Calculated properties

AuAgCa2As2(11-20) slab [P-6m2, #187], d_slab = 4.4 Å / HSE12s (remark: doubtful: this k-mesh is coarse for a metal) / ionisation energy: 4.23 eV
Hf5NbFe4 [P4/mmm] / HSE06 / computed bandgap: 0.00 eV
TiAl12 [Im-3] / HSE06 / computed bandgap: 0.00 eV
NiTe2V2O10 [P-1, #2], neutral oxygen vacancy (Vac_O) (next to 1 Ni and 2 Te), 30 atoms per supercell / HSE06 / computed widest band gap in the vicinity of the Fermi level: 1.475 eV / computed highest occupied to lowest unoccupied eigenvalue gap: 1.475 eV / net μ_spin per cell: 4 Bohr magnetons / highest spin magnetic moment among all atomic sites: 1.705 Bohr magnetons
W3GeSi5(110) slab [I4mm, #107], d_slab = 9.1 Å / r²SCAN+SOC / vacuum work function: 4.35 eV
NbMn4In [F-43m] / PBEsol+DMFT / largest persistent d-electron local moment in the paramagnet: 2.986 Bohr magnetons / instantaneous d-shell moment (maximum over sites): 3.333 Bohr magnetons
CaC2N2S2 [C2/c] / PET-MAD-S 1.6 (machine-learned potential) / shear modulus (VRH average): 18.80 GPa / Young's modulus (Voigt–Reuss–Hill average): 47.28 GPa / Voigt-Reuss-Hill Poisson ratio ν_VRH: 0.258 / longitudinal wave velocity of the polycrystalline aggregate: 5.169 km/s / transverse elastic wave velocity in the polycrystal: 2.954 km/s / Debye temperature Θ_D from the average sound velocity: 378.6 K
NbK2RbO4(100) slab [I-42m, #121], d_slab = 11.8 Å / HSE06 / ionisation energy: 5.93 eV